Relaxed structures from a DFT study of the etch step (*Ge)(*GeH)2Ge(OH) + H2O(g) → (*GeH)2Ge(OH)2 + *GeH (H2O breaking the Ge-Ge back bond) on Ge(110), with one H on each top Ge atom

They can include metastable forms, forms that only their symmetry keeps from distorting, and reference structures, such as a clean host or a free molecule. Many lattices were held, and may come from another functional. Learned potentials proposed many of the starting structures, and made any amorphous part.

A slab (60 Ge, 26 H and 2 O atoms), relaxed in r2SCAN+rVV10 with the first 24 atoms held:
88
Lattice="11.9997 0 0 0 11.3135 0 0 0 27.5" pbc="T T F"
H 2 0.518 6
H 6 0.518 6
H 10 0.518 6
H 0 3.724 6
H 4 3.724 6
H 8 3.724 6
H 2 6.175 6
H 6 6.175 6
H 10 6.175 6
H 0 9.381 6
H 4 9.381 6
H 8 9.381 6
Ge 2 1.414 7.253
Ge 6 1.414 7.253
Ge 10 1.414 7.253
Ge 0 2.828 7.253
Ge 4 2.828 7.253
Ge 8 2.828 7.253
Ge 2 7.071 7.253
Ge 6 7.071 7.253
Ge 10 7.071 7.253
Ge 0 8.485 7.253
Ge 4 8.485 7.253
Ge 8 8.485 7.253
Ge 2.001 0.001 9.238
Ge 5.999 0.001 9.239
Ge 9.998 0.001 9.238
Ge -0.001 4.244 9.234
Ge 4.002 4.243 9.238
Ge 7.997 4.244 9.237
Ge 2 5.654 9.236
Ge 5.999 5.657 9.241
Ge 9.999 5.655 9.236
Ge 0 9.902 9.237
Ge 4 9.9 9.235
Ge 7.999 9.901 9.234
Ge 2 1.415 11.235
Ge 5.999 1.413 11.241
Ge 9.998 1.415 11.234
Ge -0.001 2.829 11.228
Ge 4.002 2.836 11.241
Ge 7.997 2.836 11.239
Ge 1.997 7.065 11.231
Ge 6 7.065 11.242
Ge 10 7.067 11.23
Ge -0.001 8.485 11.23
Ge 3.999 8.479 11.224
Ge 7.999 8.483 11.225
Ge 11.998 4.233 13.229
Ge 4.008 4.261 13.235
Ge 7.992 4.263 13.232
Ge 1.993 5.653 13.229
Ge 10.006 5.658 13.229
Ge -0.001 9.894 13.231
Ge 3.99 9.884 13.222
Ge 8.012 9.876 13.232
Ge 1.999 11.31 13.227
Ge 6.002 11.276 13.22
Ge 9.998 11.31 13.227
Ge 5.999 5.696 13.275
Ge 1.995 1.417 15.21
Ge 6 1.438 15.159
Ge 10.003 1.416 15.211
Ge 3.984 2.815 15.204
Ge 8.015 2.818 15.201
Ge 11.998 2.808 15.211
Ge 1.992 7.075 15.204
Ge 10.001 7.074 15.209
Ge 3.975 8.479 15.211
Ge 8.023 8.484 15.232
Ge 11.997 8.464 15.208
Ge 6.002 7.132 15.272
H 3.876 9.432 16.425
H 8.116 9.428 16.446
H 2.002 0.517 16.47
H 9.996 0.517 16.473
H 0 3.708 16.472
H 4.006 3.699 16.478
H 7.992 3.705 16.474
H 1.994 6.17 16.461
H 5.993 6.206 16.51
H 10.015 6.158 16.458
H 0.003 9.37 16.465
O 6.001 0.345 16.635
H 6.186 0.87 17.425
H 6.025 9.962 17.484
O 6.076 9.173 18.052
H 5.192 9.092 18.423

A slab (60 Ge, 26 H and 2 O atoms), relaxed in r2SCAN+rVV10 with the first 24 atoms held:
88
Lattice="11.9997 0 0 0 11.3135 0 0 0 27.5" pbc="T T F"
H 2 0.518 6
H 6 0.518 6
H 10 0.518 6
H 0 3.724 6
H 4 3.724 6
H 8 3.724 6
H 2 6.175 6
H 6 6.175 6
H 10 6.175 6
H 0 9.381 6
H 4 9.381 6
H 8 9.381 6
Ge 2 1.414 7.253
Ge 6 1.414 7.253
Ge 10 1.414 7.253
Ge 0 2.828 7.253
Ge 4 2.828 7.253
Ge 8 2.828 7.253
Ge 2 7.071 7.253
Ge 6 7.071 7.253
Ge 10 7.071 7.253
Ge 0 8.485 7.253
Ge 4 8.485 7.253
Ge 8 8.485 7.253
Ge 2.005 0.001 9.238
Ge 9.996 0.002 9.238
Ge 0 4.243 9.235
Ge 4 4.24 9.239
Ge 8 4.238 9.242
Ge 6.001 5.647 9.23
Ge 1.998 5.656 9.239
Ge 10.001 5.655 9.238
Ge -0.001 9.908 9.231
Ge 4.006 9.9 9.234
Ge 7.995 9.901 9.234
Ge 6 0.008 9.253
Ge 2.004 1.416 11.235
Ge 9.996 1.414 11.238
Ge 0 2.827 11.231
Ge 4.02 2.807 11.224
Ge 7.981 2.807 11.229
Ge 1.991 7.08 11.227
Ge 6.002 7.066 11.215
Ge 10.004 7.074 11.228
Ge 4.001 8.48 11.223
Ge 8 8.482 11.223
Ge 11.996 8.501 11.228
Ge 6.001 1.363 11.297
Ge -0.001 4.23 13.238
Ge 3.998 4.273 13.182
Ge 7.995 4.252 13.204
Ge 1.987 5.674 13.228
Ge 6.002 5.676 13.228
Ge 10.005 5.661 13.227
Ge 4.094 9.924 13.185
Ge 7.909 9.915 13.192
Ge 11.997 9.922 13.223
Ge 2.045 11.277 13.204
Ge 9.952 11.279 13.21
Ge 6.002 0.146 13.429
Ge 2.012 1.38 15.193
Ge 9.983 1.369 15.207
Ge 11.993 2.768 15.205
Ge 1.999 7.113 15.204
Ge 6.006 7.09 15.214
Ge 10.003 7.101 15.199
Ge 4.01 8.489 15.162
Ge 8.003 8.486 15.174
Ge 11.997 8.492 15.192
Ge 3.802 3.046 15.279
Ge 8.201 3.038 15.317
H 6.05 0.256 15.51
Ge 5.993 2.503 16.238
H 3.363 4.088 16.356
H 8.647 4.091 16.367
H 4.026 9.407 16.427
H 7.994 9.387 16.437
H 2.061 0.518 16.483
O 6.082 0.534 16.516
H 9.964 0.501 16.489
H 11.994 3.65 16.48
H 1.993 6.23 16.477
H 5.993 6.162 16.462
H 10.02 6.221 16.473
H 11.995 9.39 16.457
H 5.29 0.165 16.944
O 5.963 2.851 17.993
H 5.203 3.396 18.226

A slab (60 Ge, 26 H and 2 O atoms), relaxed in r2SCAN+rVV10 with the first 24 atoms held:
88
Lattice="11.9997 0 0 0 11.3135 0 0 0 27.5" pbc="T T F"
H 2 0.518 6
H 6 0.518 6
H 10 0.518 6
H 0 3.724 6
H 4 3.724 6
H 8 3.724 6
H 2 6.175 6
H 6 6.175 6
H 10 6.175 6
H 0 9.381 6
H 4 9.381 6
H 8 9.381 6
Ge 2 1.414 7.253
Ge 6 1.414 7.253
Ge 10 1.414 7.253
Ge 0 2.828 7.253
Ge 4 2.828 7.253
Ge 8 2.828 7.253
Ge 2 7.071 7.253
Ge 6 7.071 7.253
Ge 10 7.071 7.253
Ge 0 8.485 7.253
Ge 4 8.485 7.253
Ge 8 8.485 7.253
Ge 2.001 0.001 9.241
Ge 10.001 0.001 9.239
Ge 0.001 4.243 9.236
Ge 3.998 4.247 9.241
Ge 8.003 4.247 9.241
Ge 1.997 5.66 9.241
Ge 6.001 5.656 9.238
Ge 10.005 5.659 9.24
Ge 0.001 9.9 9.239
Ge 3.996 9.896 9.238
Ge 8.006 9.895 9.238
Ge 6.001 11.299 9.213
Ge 2.002 1.415 11.239
Ge 6.001 1.403 11.185
Ge 10 1.414 11.237
Ge 0.001 2.832 11.237
Ge 4.006 2.825 11.235
Ge 7.996 2.824 11.235
Ge 1.996 7.065 11.243
Ge 6.001 7.067 11.235
Ge 10.006 7.065 11.241
Ge 0.002 8.496 11.244
Ge 3.998 8.482 11.238
Ge 8.005 8.482 11.238
Ge 6.001 11.27 13.132
Ge 2.016 0.01 13.242
Ge 9.987 0.01 13.242
Ge 0.001 4.228 13.249
Ge 4.015 4.229 13.245
Ge 7.987 4.228 13.244
Ge 2.005 5.645 13.24
Ge 9.997 5.644 13.237
Ge 6.002 5.661 13.237
Ge 0.002 9.92 13.241
Ge 3.996 9.888 13.242
Ge 8.006 9.889 13.241
H 6 0.953 14.303
Ge 2.021 1.415 15.237
Ge 9.982 1.416 15.235
Ge 0.002 2.784 15.223
Ge 1.999 7.087 15.211
Ge 6.002 7.088 15.219
Ge 10.005 7.086 15.208
Ge 0.002 8.476 15.202
Ge 4 8.475 15.23
Ge 8.004 8.474 15.228
Ge 8.116 2.982 15.35
Ge 3.89 2.98 15.35
Ge 6.005 2.184 16.343
H 3.447 4.064 16.376
H 8.559 4.067 16.373
H 2.01 0.497 16.483
H 9.992 0.5 16.483
H 0.004 3.693 16.478
H 1.973 6.203 16.482
H 6.004 6.165 16.469
H 10.03 6.2 16.477
H 3.995 9.382 16.482
H 8.007 9.383 16.479
H 11.998 9.368 16.468
O 6.027 0.416 16.643
H 5.999 0.288 17.601
O 6.007 2.707 18.066
H 5.91 3.66 18.168

A slab (60 Ge, 26 H and 2 O atoms), relaxed in r2SCAN+rVV10 with the first 24 atoms held:
88
Lattice="11.9997 0 0 0 11.3135 0 0 0 27.5" pbc="T T F"
H 2 0.518 6
H 6 0.518 6
H 10 0.518 6
H 0 3.724 6
H 4 3.724 6
H 8 3.724 6
H 2 6.175 6
H 6 6.175 6
H 10 6.175 6
H 0 9.381 6
H 4 9.381 6
H 8 9.381 6
Ge 2 1.414 7.253
Ge 6 1.414 7.253
Ge 10 1.414 7.253
Ge 0 2.828 7.253
Ge 4 2.828 7.253
Ge 8 2.828 7.253
Ge 2 7.071 7.253
Ge 6 7.071 7.253
Ge 10 7.071 7.253
Ge 0 8.485 7.253
Ge 4 8.485 7.253
Ge 8 8.485 7.253
Ge 2 0 9.238
Ge 10 0.002 9.238
Ge 3.998 4.246 9.235
Ge 7.998 4.243 9.24
Ge 11.997 4.245 9.235
Ge 1.997 5.657 9.238
Ge 5.999 5.657 9.239
Ge 9.997 5.657 9.238
Ge 4 9.9 9.235
Ge 8.002 9.899 9.238
Ge 11.998 9.902 9.236
Ge 6.001 11.31 9.233
Ge 1.999 1.415 11.233
Ge 6.001 1.415 11.223
Ge 10.001 1.411 11.235
Ge -0.001 2.833 11.232
Ge 3.999 2.833 11.231
Ge 8.002 2.83 11.239
Ge 1.997 7.07 11.233
Ge 6.005 7.065 11.239
Ge 9.999 7.063 11.238
Ge 4.001 8.48 11.227
Ge 8.002 8.486 11.237
Ge 11.997 8.487 11.233
Ge 1.998 0.002 13.231
Ge 10.002 0.007 13.236
Ge 0.003 4.238 13.237
Ge 4 4.251 13.227
Ge 1.998 5.665 13.236
Ge 6.009 5.654 13.243
Ge 10.001 5.652 13.24
Ge 3.998 9.9 13.22
Ge 8.009 9.893 13.241
Ge 11.998 9.897 13.234
Ge 6.005 11.303 13.21
Ge 8.003 4.224 13.254
Ge 1.997 1.427 15.213
Ge 10.02 1.4 15.238
Ge 5.997 1.45 15.165
Ge 3.986 2.828 15.21
Ge 8.028 2.794 15.246
Ge 11.998 2.813 15.217
Ge 1.996 7.091 15.219
Ge 6.016 7.088 15.219
Ge 10.001 7.08 15.218
Ge 4.008 8.466 15.195
Ge 8.012 8.481 15.232
Ge 11.995 8.477 15.219
H 2.006 0.518 16.468
H 10.036 0.487 16.479
H 0.01 3.72 16.473
H 4 3.724 16.473
H 7.998 3.705 16.497
H 2.011 6.184 16.475
H 5.994 6.185 16.477
H 10.01 6.171 16.473
H 4.008 9.388 16.453
H 8.022 9.38 16.488
H 11.995 9.383 16.475
H 5.357 11.008 16.611
O 6.02 0.396 16.658
H 7.438 0.162 17.778
O 8.254 0.063 18.302
H 7.981 0.209 19.212

A slab (60 Ge, 26 H and 2 O atoms), relaxed in r2SCAN+rVV10 with the first 24 atoms held:
88
Lattice="11.9997 0 0 0 11.3135 0 0 0 27.5" pbc="T T F"
H 2 0.518 6
H 6 0.518 6
H 10 0.518 6
H 0 3.724 6
H 4 3.724 6
H 8 3.724 6
H 2 6.175 6
H 6 6.175 6
H 10 6.175 6
H 0 9.381 6
H 4 9.381 6
H 8 9.381 6
Ge 2 1.414 7.253
Ge 6 1.414 7.253
Ge 10 1.414 7.253
Ge 0 2.828 7.253
Ge 4 2.828 7.253
Ge 8 2.828 7.253
Ge 2 7.071 7.253
Ge 6 7.071 7.253
Ge 10 7.071 7.253
Ge 0 8.485 7.253
Ge 4 8.485 7.253
Ge 8 8.485 7.253
Ge 2.003 0.001 9.239
Ge 9.998 0.003 9.238
Ge 3.998 4.246 9.234
Ge 7.995 4.242 9.239
Ge 11.997 4.244 9.235
Ge 1.996 5.657 9.237
Ge 5.998 5.658 9.241
Ge 9.996 5.654 9.236
Ge -0.001 9.904 9.236
Ge 4.001 9.899 9.236
Ge 8.001 9.9 9.234
Ge 6 11.312 9.236
Ge 2.003 1.413 11.236
Ge 5.999 1.41 11.233
Ge 9.998 1.415 11.236
Ge 0.001 2.826 11.228
Ge 4.003 2.834 11.232
Ge 7.995 2.833 11.24
Ge 1.998 7.07 11.232
Ge 6 7.065 11.243
Ge 9.998 7.063 11.232
Ge 4 8.484 11.232
Ge 7.998 8.482 11.224
Ge 11.996 8.486 11.23
Ge 0.003 4.231 13.226
Ge 7.991 4.241 13.247
Ge 4.01 4.265 13.22
Ge 10.003 5.645 13.228
Ge 1.995 5.658 13.228
Ge 3.995 9.883 13.238
Ge 8.005 9.888 13.222
Ge 11.998 9.893 13.232
Ge 2.002 11.306 13.228
Ge 5.998 11.291 13.221
Ge 9.998 11.312 13.229
Ge 6.008 5.691 13.275
Ge 1.997 1.422 15.205
Ge 5.988 1.439 15.177
Ge 10.005 1.413 15.217
Ge 3.983 2.83 15.193
Ge 8.01 2.806 15.233
Ge 11.998 2.808 15.21
Ge 2.002 7.074 15.211
Ge 10.006 7.072 15.2
Ge 0.004 8.459 15.207
Ge 3.982 8.483 15.235
Ge 8.027 8.481 15.212
Ge 6.004 7.129 15.272
H 8.125 9.426 16.43
H 2.014 0.525 16.471
H 10.017 0.506 16.473
H 0.003 3.712 16.468
H 4 3.714 16.466
H 7.997 3.701 16.497
H 1.99 6.161 16.462
H 6.013 6.203 16.509
H 10.007 6.167 16.459
H 3.901 9.413 16.464
H 11.998 9.363 16.466
O 5.949 0.359 16.66
H 5.13 0.514 17.147
H 6.155 9.986 17.562
O 5.962 9.202 18.104
H 6.651 9.197 18.775

A slab (60 Ge, 26 H and 2 O atoms), relaxed in r2SCAN+rVV10 with the first 24 atoms held:
88
Lattice="11.9997 0 0 0 11.3135 0 0 0 27.5" pbc="T T F"
H 2 0.518 6
H 6 0.518 6
H 10 0.518 6
H 0 3.724 6
H 4 3.724 6
H 8 3.724 6
H 2 6.175 6
H 6 6.175 6
H 10 6.175 6
H 0 9.381 6
H 4 9.381 6
H 8 9.381 6
Ge 2 1.414 7.253
Ge 6 1.414 7.253
Ge 10 1.414 7.253
Ge 0 2.828 7.253
Ge 4 2.828 7.253
Ge 8 2.828 7.253
Ge 2 7.071 7.253
Ge 6 7.071 7.253
Ge 10 7.071 7.253
Ge 0 8.485 7.253
Ge 4 8.485 7.253
Ge 8 8.485 7.253
Ge 2.001 0.002 9.239
Ge 5.999 -0.001 9.237
Ge 9.998 0.002 9.238
Ge 4 4.245 9.235
Ge 7.996 4.244 9.238
Ge 11.998 4.245 9.234
Ge 1.998 5.657 9.237
Ge 5.998 5.658 9.242
Ge 9.997 5.655 9.236
Ge -0.001 9.903 9.237
Ge 3.999 9.9 9.236
Ge 8 9.901 9.233
Ge 2.002 1.416 11.235
Ge 6 1.41 11.237
Ge 9.997 1.416 11.234
Ge 0 2.828 11.227
Ge 4.004 2.835 11.234
Ge 7.995 2.835 11.24
Ge 1.997 7.069 11.231
Ge 5.999 7.067 11.244
Ge 9.999 7.063 11.233
Ge 3.998 8.484 11.229
Ge 8 8.482 11.223
Ge 11.997 8.486 11.231
Ge 9.999 0.001 13.229
Ge -0.001 4.232 13.228
Ge 7.988 4.249 13.243
Ge 4.009 4.266 13.224
Ge 10.001 5.648 13.231
Ge 1.992 5.656 13.227
Ge 3.99 9.88 13.235
Ge 8.009 9.889 13.221
Ge 11.998 9.893 13.233
Ge 2 11.309 13.228
Ge 5.997 11.284 13.221
Ge 6.003 5.697 13.277
Ge 1.993 1.421 15.208
Ge 5.986 1.436 15.17
Ge 9.999 1.418 15.216
Ge 3.98 2.826 15.194
Ge 8.005 2.812 15.225
Ge 11.995 2.81 15.212
Ge 2.001 7.073 15.206
Ge 10.004 7.074 15.204
Ge 0.003 8.459 15.208
Ge 3.978 8.484 15.233
Ge 8.025 8.484 15.21
Ge 6 7.134 15.276
H 8.13 9.434 16.425
H 2.009 0.526 16.473
H 10.007 0.51 16.472
H -0.001 3.715 16.47
H 4.002 3.706 16.471
H 7.994 3.705 16.49
H 1.987 6.159 16.458
H 6.011 6.204 16.511
H 9.998 6.175 16.467
H 0.001 9.364 16.467
H 3.881 9.422 16.452
O 5.944 0.338 16.641
H 5.372 0.726 17.315
H 6.039 9.941 17.493
O 5.925 9.143 18.038
H 6.719 9.111 18.581

A slab (60 Ge, 26 H and 2 O atoms), relaxed in r2SCAN+rVV10 with the first 24 atoms held:
88
Lattice="11.9997 0 0 0 11.3135 0 0 0 27.5" pbc="T T F"
H 2 0.518 6
H 6 0.518 6
H 10 0.518 6
H 0 3.724 6
H 4 3.724 6
H 8 3.724 6
H 2 6.175 6
H 6 6.175 6
H 10 6.175 6
H 0 9.381 6
H 4 9.381 6
H 8 9.381 6
Ge 2 1.414 7.253
Ge 6 1.414 7.253
Ge 10 1.414 7.253
Ge 0 2.828 7.253
Ge 4 2.828 7.253
Ge 8 2.828 7.253
Ge 2 7.071 7.253
Ge 6 7.071 7.253
Ge 10 7.071 7.253
Ge 0 8.485 7.253
Ge 4 8.485 7.253
Ge 8 8.485 7.253
Ge 2 0 9.238
Ge 10 0.001 9.237
Ge 3.996 4.244 9.236
Ge 7.997 4.242 9.239
Ge 11.996 4.245 9.235
Ge 1.997 5.657 9.237
Ge 5.997 5.655 9.237
Ge 9.997 5.657 9.238
Ge 4 9.899 9.234
Ge 8.003 9.898 9.238
Ge 11.998 9.901 9.236
Ge 6.002 11.31 9.233
Ge 1.998 1.414 11.234
Ge 5.998 1.414 11.224
Ge 9.998 1.411 11.233
Ge 3.998 2.832 11.234
Ge 7.999 2.83 11.237
Ge 11.997 2.831 11.232
Ge 1.997 7.069 11.233
Ge 6.003 7.062 11.238
Ge 9.998 7.061 11.239
Ge 4.002 8.481 11.228
Ge 8.002 8.484 11.235
Ge 11.996 8.485 11.231
Ge 1.996 0 13.23
Ge 9.999 0.008 13.235
Ge -0.001 4.233 13.24
Ge 3.998 4.246 13.233
Ge 6.009 5.648 13.239
Ge 9.995 5.645 13.239
Ge 1.995 5.659 13.233
Ge 3.999 9.902 13.219
Ge 8.006 9.894 13.236
Ge 11.995 9.895 13.23
Ge 6.005 11.306 13.212
Ge 8 4.212 13.258
Ge 1.992 1.422 15.214
Ge 5.997 1.444 15.177
Ge 10.009 1.394 15.243
Ge 3.982 2.819 15.215
Ge 11.99 2.803 15.219
Ge 1.996 7.087 15.215
Ge 6.011 7.085 15.214
Ge 9.998 7.078 15.214
Ge 4.005 8.464 15.19
Ge 8.007 8.477 15.223
Ge 11.994 8.472 15.212
Ge 8.023 2.796 15.265
H 2.003 0.51 16.466
H 10.046 0.461 16.468
H 0.005 3.712 16.473
H 3.994 3.718 16.477
H 7.998 3.737 16.489
H 2.012 6.184 16.473
H 5.992 6.188 16.476
H 10.004 6.176 16.473
H 4.008 9.384 16.45
H 8.008 9.383 16.477
H 11.995 9.376 16.468
H 5.389 10.972 16.612
O 6.03 0.379 16.661
H 7.369 0.753 17.835
O 8.15 1.156 18.256
H 7.809 1.572 19.052

A slab (60 Ge, 26 H and 2 O atoms), relaxed in r2SCAN+rVV10 with the first 24 atoms held:
88
Lattice="11.9997 0 0 0 11.3135 0 0 0 27.5" pbc="T T F"
H 2 0.518 6
H 6 0.518 6
H 10 0.518 6
H 0 3.724 6
H 4 3.724 6
H 8 3.724 6
H 2 6.175 6
H 6 6.175 6
H 10 6.175 6
H 0 9.381 6
H 4 9.381 6
H 8 9.381 6
Ge 2 1.414 7.253
Ge 6 1.414 7.253
Ge 10 1.414 7.253
Ge 0 2.828 7.253
Ge 4 2.828 7.253
Ge 8 2.828 7.253
Ge 2 7.071 7.253
Ge 6 7.071 7.253
Ge 10 7.071 7.253
Ge 0 8.485 7.253
Ge 4 8.485 7.253
Ge 8 8.485 7.253
Ge 1.999 0.003 9.24
Ge 10.001 0.002 9.239
Ge 0 4.241 9.238
Ge 3.998 4.245 9.241
Ge 8.002 4.243 9.244
Ge 1.996 5.658 9.239
Ge 6 5.653 9.236
Ge 10.003 5.657 9.239
Ge 0.001 9.901 9.237
Ge 3.996 9.898 9.236
Ge 8.004 9.899 9.235
Ge 6 11.305 9.222
Ge 2.002 1.414 11.238
Ge 6.002 1.416 11.198
Ge 10.003 1.413 11.237
Ge 0.003 2.834 11.241
Ge 4.002 2.828 11.24
Ge 8.003 2.827 11.244
Ge 1.992 7.063 11.241
Ge 5.998 7.062 11.23
Ge 10.011 7.063 11.24
Ge 0.001 8.497 11.241
Ge 3.995 8.474 11.226
Ge 8.004 8.471 11.222
Ge 5.999 11.251 13.128
Ge 2.017 0.006 13.239
Ge 9.988 0.005 13.236
Ge 4.013 4.23 13.248
Ge 7.989 4.234 13.249
Ge 2.006 5.649 13.242
Ge 9.999 5.648 13.24
Ge 6 5.66 13.234
Ge 0.002 9.917 13.241
Ge 3.991 9.873 13.229
Ge 8.011 9.875 13.219
Ge 0.003 4.228 13.255
H 6.004 0.874 14.36
Ge 2.027 1.405 15.237
Ge 9.972 1.413 15.229
Ge 0.002 2.772 15.222
Ge 1.998 7.089 15.219
Ge 5.998 7.075 15.22
Ge 10.011 7.09 15.215
Ge 0.005 8.482 15.209
Ge 4.003 8.47 15.225
Ge 7.998 8.461 15.207
Ge 3.873 2.997 15.358
Ge 8.119 3.001 15.36
H 6.417 0.002 16.36
Ge 5.99 2.309 16.411
H 3.383 4.079 16.356
H 8.621 4.077 16.362
H 7.987 9.394 16.449
H 2.016 0.487 16.482
H 9.977 0.492 16.474
H 11.998 3.677 16.479
H 1.978 6.203 16.487
H 6.006 6.158 16.468
H 10.022 6.207 16.486
H 0.003 9.38 16.472
H 4.015 9.396 16.466
O 6.045 0.616 17.003
O 5.88 3.166 17.976
H 6.235 2.602 18.674

A slab (60 Ge, 26 H and 2 O atoms), relaxed in r2SCAN+rVV10 with the first 24 atoms held:
88
Lattice="11.9997 0 0 0 11.3135 0 0 0 27.5" pbc="T T F"
H 2 0.518 6
H 6 0.518 6
H 10 0.518 6
H 0 3.724 6
H 4 3.724 6
H 8 3.724 6
H 2 6.175 6
H 6 6.175 6
H 10 6.175 6
H 0 9.381 6
H 4 9.381 6
H 8 9.381 6
Ge 2 1.414 7.253
Ge 6 1.414 7.253
Ge 10 1.414 7.253
Ge 0 2.828 7.253
Ge 4 2.828 7.253
Ge 8 2.828 7.253
Ge 2 7.071 7.253
Ge 6 7.071 7.253
Ge 10 7.071 7.253
Ge 0 8.485 7.253
Ge 4 8.485 7.253
Ge 8 8.485 7.253
Ge 1.999 0.003 9.24
Ge 10.001 0.002 9.239
Ge -0.001 4.242 9.238
Ge 3.996 4.245 9.242
Ge 8.001 4.245 9.242
Ge 1.996 5.659 9.239
Ge 5.998 5.654 9.236
Ge 10.002 5.658 9.24
Ge 0.001 9.901 9.237
Ge 3.995 9.897 9.237
Ge 8.004 9.898 9.235
Ge 5.999 11.303 9.218
Ge 2.001 1.414 11.239
Ge 5.999 1.41 11.191
Ge 9.999 1.415 11.235
Ge 0 2.833 11.24
Ge 4.002 2.827 11.24
Ge 7.996 2.826 11.239
Ge 1.993 7.062 11.242
Ge 5.996 7.063 11.231
Ge 10.008 7.064 11.241
Ge 0.002 8.496 11.241
Ge 3.994 8.478 11.231
Ge 8.002 8.471 11.223
Ge 5.997 11.262 13.128
Ge 2.016 0.005 13.238
Ge 9.986 0.002 13.231
Ge 7.986 4.235 13.244
Ge 2.005 5.645 13.242
Ge 9.998 5.647 13.242
Ge 5.997 5.664 13.238
Ge 0.002 9.916 13.24
Ge 3.993 9.879 13.235
Ge 8.002 9.881 13.216
Ge 0.001 4.226 13.253
Ge 4.013 4.227 13.251
H 6.011 0.898 14.34
Ge 2.031 1.405 15.236
Ge 9.978 1.409 15.225
Ge 0.007 2.772 15.223
Ge 1.997 7.086 15.215
Ge 5.992 7.081 15.224
Ge 10.005 7.09 15.216
Ge 0.002 8.479 15.207
Ge 3.997 8.474 15.229
Ge 7.993 8.466 15.203
Ge 3.884 2.99 15.362
Ge 8.131 3.002 15.353
Ge 6.012 2.297 16.387
H 3.394 4.074 16.36
H 8.614 4.073 16.366
H 2.013 0.486 16.481
H 9.972 0.491 16.474
H 11.995 3.676 16.481
H 1.974 6.201 16.485
H 6.006 6.163 16.472
H 10.016 6.21 16.488
H 0.003 9.375 16.47
H 4 9.39 16.474
H 7.995 9.394 16.451
H 6.716 0.076 16.679
O 5.905 0.565 16.863
O 6.044 3.137 17.973
H 5.814 2.51 18.669

A slab (60 Ge, 26 H and 2 O atoms), relaxed in r2SCAN+rVV10 with the first 24 atoms held:
88
Lattice="11.9997 0 0 0 11.3135 0 0 0 27.5" pbc="T T F"
H 2 0.518 6
H 6 0.518 6
H 10 0.518 6
H 0 3.724 6
H 4 3.724 6
H 8 3.724 6
H 2 6.175 6
H 6 6.175 6
H 10 6.175 6
H 0 9.381 6
H 4 9.381 6
H 8 9.381 6
Ge 2 1.414 7.253
Ge 6 1.414 7.253
Ge 10 1.414 7.253
Ge 0 2.828 7.253
Ge 4 2.828 7.253
Ge 8 2.828 7.253
Ge 2 7.071 7.253
Ge 6 7.071 7.253
Ge 10 7.071 7.253
Ge 0 8.485 7.253
Ge 4 8.485 7.253
Ge 8 8.485 7.253
Ge 2 0.001 9.24
Ge 10.002 0.001 9.239
Ge 3.996 4.244 9.243
Ge 8 4.243 9.243
Ge 11.998 4.243 9.238
Ge 1.997 5.66 9.239
Ge 5.998 5.654 9.237
Ge 10 5.658 9.24
Ge 0.001 9.899 9.238
Ge 3.996 9.894 9.24
Ge 8.006 9.896 9.238
Ge 6 11.299 9.213
Ge 2.004 1.413 11.239
Ge 6.001 1.402 11.186
Ge 10.002 1.414 11.237
Ge 0.003 2.832 11.239
Ge 4.007 2.824 11.239
Ge 7.997 2.822 11.238
Ge 1.995 7.064 11.242
Ge 6 7.067 11.232
Ge 10.003 7.063 11.243
Ge 3.995 8.481 11.241
Ge 8.004 8.482 11.237
Ge 11.998 8.492 11.242
Ge 6.002 11.267 13.132
Ge 2.016 0.005 13.24
Ge 9.99 0.007 13.238
Ge 0.004 4.23 13.249
Ge 4.018 4.229 13.247
Ge 7.988 4.228 13.246
Ge 2.008 5.645 13.241
Ge 9.998 5.644 13.241
Ge 6.003 5.662 13.236
Ge 0.002 9.914 13.241
Ge 3.998 9.885 13.245
Ge 8.007 9.887 13.241
H 6.001 0.951 14.305
Ge 2.019 1.411 15.233
Ge 9.984 1.412 15.233
Ge 0.002 2.784 15.22
Ge 2.002 7.085 15.214
Ge 6.005 7.088 15.218
Ge 10.006 7.086 15.213
Ge 0.005 8.475 15.207
Ge 4.003 8.473 15.234
Ge 8.007 8.475 15.232
Ge 3.888 2.974 15.347
Ge 8.113 2.973 15.347
Ge 6.001 2.175 16.343
H 3.447 4.051 16.379
H 8.553 4.052 16.38
H 2.008 0.499 16.484
H 9.992 0.499 16.483
H 0.002 3.69 16.477
H 1.976 6.198 16.483
H 6.005 6.161 16.467
H 10.03 6.2 16.482
H 0.005 9.369 16.472
H 3.998 9.379 16.487
H 8.01 9.381 16.485
O 5.996 0.41 16.656
H 6.004 0.293 17.615
O 6.006 2.705 18.065
H 6.028 3.663 18.167
